Formula  Symmetry  Method  Result
TiAg3  P63/mmc  DFT (r2SCAN)  DOS near E_F (about ±0.2 eV) 0.719 states/eV per atom; spin polarization near E_F 38.43 %; largest single-site spin moment (m_max) 1.248 μB
Cs2KBr3  P-3m1  DFT (r2SCAN)  electron effective mass m* 0.39 m_e